r²SCAN run on TiSi2 (Fddd), free-standing (010) slab, 0.62 nm thick,, with a the shortest axis and c the longest, 9 atomic layers, both faces Si-terminated and cut 0.72 Å above the next Ti layer, with 4.9 O atoms/nm² adsorbed in an ordered layer on the top face (remark: this method missed its lab check on elements' work functions) finished: work function (mean of the top and bottom faces) = 4.87 eV
G0W0@ωB97X-D3(BJ)//ωB97X-D3(BJ) run on gaseous PdH(hfac), name: (hexafluoroacetylacetonato)hydridopalladium (remark: not checked against measurements) finished: binding energy of occupied level 1 (counted from the highest, with levels of like energy grouped) = 9.8 eV, binding energy of occupied level 2 (counted from the highest, with levels of like energy grouped) = 10.2 eV, binding energy of occupied level 3 (counted from the highest, with levels of like energy grouped) = 11.0 eV, binding energy of occupied level 4 (counted from the highest, with levels of like energy grouped) = 11.2 eV, binding energy of occupied level 5 (counted from the highest, with levels of like energy grouped) = 11.4 eV, binding energy of occupied level 6 (counted from the highest, with levels of like energy grouped) = 12.8 eV
r2SCAN+rVV10 run on bilayer of BiTeI (Te-Bi-I from the bottom) on BiTeI (I-Bi-Te from the bottom) sliding from AcB CbA to AcB AcB stacking, sites lettered from the bottom, anions in capitals (remark: not checked against measurements) finished: lattice constant (fixed at the lone layer's) = 4.352 Å, magnitude of the electrostatic potential step across a lone BiTeI layer on this lattice = 0.380 V, interlayer binding energy (in AcB AcB stacking) = 15.55 meV/Å², sliding barrier (out of AcB AcB stacking) = 32.29 meV per unit cell, sliding barrier per area (out of AcB AcB stacking) = 1.968 meV/Å², sliding barrier (out of AcB CbA stacking) = 15.41 meV per unit cell
r²SCAN run on beta-Ga2O3 (C2/m), Ti_Ga–Be_Ga pair, charge 0, on the Ga site with 4 O at 1.84 to 1.87 Å and the Ga site with 6 O at 1.94 to 2.08 Å, atom: Be with 4 O at 1.61 to 1.87 Å, part of the defect finished: Bader charge of Be (ground state) = 1.75 e
r2SCAN ΔSCF run on amorphous ternary oxide containing indium and gallium in a mole ratio of 1 to 1, In atom (neighbours O at 2.05, 2.08, 2.17 and 2.24 Å; H at 1.75 Å; nearest metal Ga at 3.14 Å; 1.75 Å from the defect) at an O vacancy with one H 3.4 Å away (charge -1; as H on metal; the missing O was bonded to 3 In and 1 Ga; the metals nearest to the vacant site are In at 1.5 Å, In at 2.0 Å, Ga at 2.2 Å, In at 3.3 Å and Ga at 3.6 Å) (remark: not checked against measurements; a learned potential made the glass; metals trap two of the electrons, and in HSE06 such forms are almost never as stable as charge +1; without the cell's charged background, about 0.2 eV higher per unit of positive charge) finished: core-level In 3d binding-energy shift (relative to its element's mean in the defect-free film) = -0.24 eV
optB88-vdW//rev-vdW-DF2 run on reaction NbH3Cp2(g) + 4 SiH3Cl(g) → NbSi2(s) + 2 CpH(g) + 2 SiH2Cl2(g) + 9/2 H2(g) (remark: this method missed its lab check, putting depositions too far uphill) finished: electronic reaction energy = -0.59 eV, reaction free energy with each gas at 1 bar (200 °C) = -2.62 eV, reaction free energy with each gas at 1 bar (300 °C) = -3.04 eV, reaction free energy with each gas at 1 bar (400 °C) = -3.45 eV
r2SCAN with HSE06 band edges run on Si2CN4 (Aea2), Ti_C (remark: less sure for a partly filled d or f shell; a charge may not be stable; the carriers may be the host's own; the host's gap may be too narrow; this method missed its lab check) finished: transition level above valence band (+2/+1) = 0.01 eV, transition level below conduction band (+2/+1) = 5.76 eV
r²SCAN run on amorphous ternary oxide containing indium and zinc in a mole ratio of 5 to 1, H atom (neighbours In at 1.75 Å (which has 4 O), In at 2.38 Å (5 O); nearest O at 2.66 and 2.88 Å) at an O vacancy holding two H (charge 0; as two H on metals; the missing O was bonded to 3 In; nearest metals In at 2.0 Å, In at 2.3 Å, In at 2.5 Å, Zn at 2.9 Å and In at 3.4 Å) (remark: such values missed their lab check, which had only other elements; a learned potential made the glass) finished: quadrupole coupling C_Q of ²H = 0.056 MHz, field-gradient asymmetry η = 0.24
r2SCAN+rVV10 run on anatase TiO2(101) without adsorbates, top Ti atom (originally bonded to 5 O) carrying 4 CF3COO (the surface has 4 H on its O atoms), 1.55 nm² cell (remark: a state may be metastable) finished: Bader charge of the Ti atom = 2.33 e, total Bader charge of the ligands = -2.84 e, outward displacement of the Ti atom = 2.64 Å, length of the Ti atom's shortest bond to the surface = 1.66 Å, number of the Ti atom's remaining bonds to the surface = 1
G0W0@ωB97X-D3(BJ)//ωB97X-D3(BJ) run on gaseous SiH(NH2)3, name: triaminosilane finished: binding energy of occupied level 7 (counted from the highest, with levels of like energy grouped) = 16.3 eV, binding energy of occupied level 8 (counted from the highest, with levels of like energy grouped) = 16.9 eV, binding energy of occupied level 9 (counted from the highest, with levels of like energy grouped) = 17.9 eV
RPBE on rescaled r2SCAN geometries run on IrO2 (P42/mnm), C trapped at a vacancy of O, C next to 3 Ir and 1 O (remark: not checked against measurements) finished: binding energy of interstitial C to the vacancy (positive if they attract, without zero-point energy) = 4.21 eV, binding energy of interstitial C to the vacancy (positive if they attract, with zero-point energy from r2SCAN) = 4.23 eV
DD-RSH-CAM run on rock-salt PbSe (Fm-3m), interstitial Mo (remark: a lower state may be missing; spin-orbit coupling matters here, and is left out; less sure for a partly filled d or f shell; a charge may not be stable; this method missed its lab check) finished: transition level above valence band (+4/+3) = 0.05 eV, transition level below conduction band (+4/+3) = 0.49 eV
r2SCAN ΔSCF on r2SCAN+rVV10 geometries run on am-InGaZnO4 with a surface OH concentration of 6.9 per nm², surface Ga atom (bonded to 4 O, and to O of the adsorbate; 1.1 Å below the adsorbate-free surface's top heavy atom) beside the adsorbed product of the step O-MoF5* + H2O → O-MoF4(OH)* + HF (earlier: MoF6 binds at O-H and loses F as HF), coverage 0.86 per nm² (remark: its lab check passed, but had no case like this; one small patch, and a learned potential made the glass; the surface is metastable, as it has a lower form; the product may have lower forms) finished: core-level Ga 2p3/2 binding-energy shift (relative to the substrate's own line) = 0.52 eV, initial-state part of the Ga 2p3/2 shift (relative to the substrate's own line) = 0.05 eV, final-state (screening) part of the Ga 2p3/2 shift (relative to the substrate's own line) = 0.47 eV
r2SCAN+rVV10 run on Si(111):Br (1 Br per top Si), etch step (*Si)3SiBr + HF(g) → (*Si)2SiBrF + *SiH (HF breaking the Si-Si back bond), 1.15 nm² cell (remark: other bonds change too; the product probably lies well above its usual form) finished: length of the new Si-F bond in the product = 1.62 Å, length of the new Si-H bond in the product = 1.51 Å
r2SCAN+rVV10//rev-vdW-DF2 run on reaction Pt(CH2CHCH2)2* → Pt(CH2CHCH2)* + CH2CHCH2* on Si-terminated PtSi(011) (axes b < a < c) precovered with 3.8 N(CH3)2 per nm², 1.58 nm² cell (remark: the same calculation in rev-vdW-DF2 missed its lab check on clean surfaces' barriers) finished: activation barrier from the adsorbed reactant = 0.28 eV, energy of the transition state relative to the gas-phase reactant = -2.11 eV
r²SCAN run on Mo solute atom at the Σ3 (111) symmetric tilt grain boundary about [1-10] in fcc Rh, most stable site, one solute atom per 0.75 nm² finished: shortest Mo-Rh distance from the solute = 2.66 Å, Bader charge of the Mo solute = 1.08 e, Voronoi volume of the Mo solute = 13.5 Å³